Calculated properties

With DFT (PBEsol), we obtain for Mg4SSeTe2 (P-42m, No. 111) (biaxial ε∥ = +1%, (001) plane) an E(ε) − E(0) of 0.633 meV per atom and an average in-plane stress (tensile positive) of 0.354 GPa.
Calculations on InGaTe2 (P-6m2) (-0.8% biaxial strain in the (0001) plane) with r2SCANh yield a theoretical minimum direct band gap of 1.336 eV.